La$_5$SbAs$_4$ (001) (P4/nmm) | r2SCAN+rVV10 | work function 4.27 eV
Hg(NO3)2 (Ccce), (010) surface | r2SCAN+rVV10 | semilocal ionisation energy 8.62 eV | semilocal electron affinity 6.56 eV
Si: silicon with 2 Pt and 2 H added, structure dd1144 | Our DFT code (PBEsol) | energy from the start 0.14 eV
MgCdSi2Se6 (C222) | DFT-r2SCAN | theoretical least direct gap 2.32 eV
GaP doped with beryllium to a concentration of 6×10¹⁵ cm⁻³ at a strain of +0.6% | effective-mass theory with HSE06 parameters and dopant level, in ionisation statistics | freeze-out temperature 103 K
ScThAsTe$_2$ (Cmcm) | DFT-r2SCAN | formation energy -1.43 eV per atom
cation-first junction between CdS and underlying GaAs held at +0% strain | Our DFT code (r2SCAN) (remark: positive if it keeps its carrier in the second material) | valence band offset 1.48 eV | conduction band offset -0.819 eV
OV (q = 0) in 3C-SiC with strain components (+0.5%, +0.5%, −1.5%) | VASP (PBE, k-mesh) | zero-phonon line 1.010 eV | Huang-Rhys factor S 1.13 | radiative lifetime 77.9 ns